First-principles data

We ran a fit to the RPA's screening (on r2SCAN's bands) on W6Zn10Mg10ON24Te [P3] and found that its inverse screening radius is 1.33 Å⁻¹.